Simulation summary

Crystal & Symmetry & Theory & Result \\
\hline
LiUBr5 & C2/c & r2SCAN+U shifted to the HSE06 gap & refractive index for 589 nm light polarised at an angle of 58° to the a-axis 1.79; n (E ∥ b, λ = 589 nm) 1.83; RI at 589 nm (30° from the c axis) 1.85 \\
SrSnTeO6 & P-31c & r2SCAN shifted to the HSE06 gap & ordinary refractive index at 589 nm 1.83; refractive index at 589 nm for light polarized along c 1.78 \\
BaNiScSe$_{3}$ & P$\bar{1}$, no. 2 & r2SCAN+rVV10 shifted to the HSE06 gap & refractive index for 589 nm light polarised at an angle of 28° to the a-axis 2.52; refractive index at 589 nm in a direction 36° from the b axis 2.81; refractive index at 589 nm in a direction 58° from the b axis 3.22 \\
C$_{20}$H$_{11}$N$_{3}$ & P$\bar{1}$, no. 2 & r2SCAN+rVV10 shifted to the HSE06 gap & refractive index for 589 nm light polarised at an angle of 26° to the a-axis 1.71; refractive index at 589 nm in a direction 50° from the b axis 2.31; RI at 589 nm (32° from the c axis) 4.76 \\
GaHSiSr & P3m1, no. 156 & r2SCAN shifted to the HSE06 gap & ordinary refractive index at 589 nm 4.90; refractive index at 589 nm for light polarized along c 3.96 \\
C$_{8}$H$_{20}$N$_{2}$O$_{2}$Sn & Aea2, no. 41 & r2SCAN+rVV10 shifted to the HSE06 gap & n (E ∥ a, λ = 589 nm) 1.71; n (E ∥ b, λ = 589 nm) 1.70; refractive index at 589 nm for light polarized along c 1.67 \\
ordered Rb$_{0.8}$K$_{0.2}$Br & Immm, no. 71 & r2SCAN+rVV10 shifted to the HSE06 gap & n (E ∥ a, λ = 589 nm) 1.62; n (E ∥ b, λ = 589 nm) 1.62; refractive index at 589 nm for light polarized along c 1.63 \\
CoH$_{10}$O$_{16}$P$_{4}$ & P$\bar{1}$, no. 2 & r2SCAN+U+rVV10 shifted to the HSE06 gap & RI at 589 nm (34° from the c axis) 1.55; refractive index at 589 nm in a direction 23° from the b axis 1.59; refractive index for 589 nm light polarised at an angle of 30° to the a-axis 1.60 \\
C$_{16}$H$_{18}$ & C2/c, no. 15 & r2SCAN+rVV10 shifted to the HSE06 gap & RI at 589 nm (53° from the c axis) 1.68; n (E ∥ b, λ = 589 nm) 1.85; refractive index for 589 nm light polarised at an angle of 36° to the a-axis 1.94 \\
Ag2MnFe2(PO4)3 & C2/c & r2SCAN+U shifted to the HSE06 gap & refractive index at 589 nm in a direction 11° from the b axis 1.61; RI at 589 nm (21° from the c axis) 1.70; refractive index for 589 nm light polarised at an angle of 41° to the a-axis 1.93 \\
ordered MgIn$_{0.5}$Al$_{0.5}$F$_{4}$ & C2/m, no. 12 & r2SCAN shifted to the HSE06 gap & RI at 589 nm (35° from the c axis) 1.55; refractive index for 589 nm light polarised at an angle of 53° to the a-axis 1.58; n (E ∥ b, λ = 589 nm) 1.64 \\
CdCu$_{2}$GeS$_{2}$Te$_{2}$ & C2, no. 5 & r2SCAN shifted to the HSE06 gap & RI at 589 nm (8° from the c axis) 3.40; n (E ∥ b, λ = 589 nm) 3.59; refractive index at 589 nm nearly normal to the bc plane 4.02 \\
CoRbRhS$_{3}$ & P2$_{1}$/m, no. 11 & r2SCAN shifted to the HSE06 gap & refractive index for 589 nm light polarised at an angle of 23° to the a-axis 2.47; refractive index at 589 nm in a direction 39° from the b axis 3.26; refractive index at 589 nm in a direction 51° from the b axis 3.88 \\
Fr$_{4}$P$_{4}$Rb & Cm, no. 8 & r2SCAN+rVV10 shifted to the HSE06 gap & RI at 589 nm (3° from the c axis) 2.51; n (E ∥ b, λ = 589 nm) 2.64; refractive index at 589 nm nearly normal to the bc plane 2.77 \\
Cl$_{8}$H$_{2}$IK & P$\bar{1}$, no. 2 & r2SCAN+rVV10 shifted to the HSE06 gap & refractive index at 589 nm in a direction 24° from the b axis 2.22; refractive index for 589 nm light polarised at an angle of 16° to the a-axis 2.24; refractive index at 589 nm for light polarized along c 2.43 \\
NaLaHgF6 & P3 & r2SCAN shifted to the HSE06 gap & ordinary refractive index at 589 nm 1.63; refractive index at 589 nm for light polarized along c 1.65 \\
C17H14O2 & Cc & r2SCAN+rVV10 shifted to the HSE06 gap & RI at 589 nm (7° from the c axis) 1.63; n (E ∥ b, λ = 589 nm) 2.04; refractive index at 589 nm nearly normal to the bc plane 2.79 \\
FFeLi$_{7}$O$_{5}$ & P1, no. 1 & r2SCAN+U shifted to the HSE06 gap & RI at 589 nm (46° from the c axis) 1.90; refractive index for 589 nm light polarised at an angle of 18° to the a-axis 2.10; refractive index at 589 nm in a direction 46° from the b axis 2.14 \\
ordered CsLi$_{2}$Sb$_{0.5}$As$_{0.5}$ & Pmm2, no. 25 & r2SCAN+rVV10 shifted to the HSE06 gap & n (E ∥ a, λ = 589 nm) 2.75; n (E ∥ b, λ = 589 nm) 3.10; refractive index at 589 nm for light polarized along c 3.05 \\
AuGaSe$_{2}$ & P4$_{2}$/m, no. 84 & r2SCAN+rVV10 shifted to the HSE06 gap & ordinary refractive index at 589 nm 2.54; refractive index at 589 nm for light polarized along c 2.61 \\
AuCsSe$_{3}$Sn & C2/m, no. 12 & r2SCAN+rVV10 shifted to the HSE06 gap & refractive index for 589 nm light polarised at an angle of 18° to the a-axis 2.49; RI at 589 nm (39° from the c axis) 2.65; n (E ∥ b, λ = 589 nm) 3.00 \\
CeK$_{2}$Na$_{2}$S$_{4}$ & C2/m, no. 12 & r2SCAN+rVV10 shifted to the HSE06 gap & refractive index for 589 nm light polarised at an angle of 25° to the a-axis 2.03; n (E ∥ b, λ = 589 nm) 2.27; RI at 589 nm (62° from the c axis) 2.29 \\
Br$_{2}$Cl$_{4}$TcTl$_{2}$ & I4/mmm, no. 139 & r2SCAN+rVV10 shifted to the HSE06 gap & ordinary refractive index at 589 nm 2.30; refractive index at 589 nm for light polarized along c 2.37 \\
orthorhombic AlH$_{2}$Cl$_{3}$ & Cmcm & r2SCAN+rVV10 shifted to the HSE06 gap & n (E ∥ a, λ = 589 nm) 1.67; n (E ∥ b, λ = 589 nm) 1.63; refractive index at 589 nm for light polarized along c 1.68 \\
CrF$_{6}$MoTl & C2/c, no. 15 & r2SCAN+U shifted to the HSE06 gap & refractive index n for 589 nm light polarised almost normal to the a–b plane 1.57; refractive index for 589 nm light polarised at an angle of 4° to the a-axis 1.58; n (E ∥ b, λ = 589 nm) 1.59 \\
TlGeAsO6 & P312 & r2SCAN shifted to the HSE06 gap & ordinary refractive index at 589 nm 2.13; refractive index at 589 nm for light polarized along c 2.17 \\
BaCuLaSSe$_{2}$ & Cmcm, no. 63 & r2SCAN+rVV10 shifted to the HSE06 gap & n (E ∥ a, λ = 589 nm) 2.72; n (E ∥ b, λ = 589 nm) 2.65; refractive index at 589 nm for light polarized along c 2.70 \\
BaGeMoO$_{6}$ & P312, no. 149 & r2SCAN shifted to the HSE06 gap & ordinary refractive index at 589 nm 2.17; refractive index at 589 nm for light polarized along c 2.07 \\
orthoferrite EuFeO3 & Pnma & r2SCAN+U shifted to the HSE06 gap & n (E ∥ a, λ = 589 nm) 2.73; n (E ∥ b, λ = 589 nm) 2.70; refractive index at 589 nm for light polarized along c 2.77 \\
CsNbO$_{9}$S$_{2}$ & Pnma, no. 62 & r2SCAN shifted to the HSE06 gap & n (E ∥ a, λ = 589 nm) 1.69; n (E ∥ b, λ = 589 nm) 1.71; refractive index at 589 nm for light polarized along c 1.73 \\
PbBrCl & Pnma & r2SCAN shifted to the HSE06 gap with spin–orbit coupling & n (E ∥ a, λ = 589 nm) 2.52; n (E ∥ b, λ = 589 nm) 2.54; refractive index at 589 nm for light polarized along c 2.49 \\
Ce2AlVO6 & P21/c & r2SCAN+U shifted to the HSE06 gap & n (E ∥ b, λ = 589 nm) 2.10; RI at 589 nm (60° from the c axis) 2.16; refractive index for 589 nm light polarised at an angle of 25° to the a-axis 2.17 \\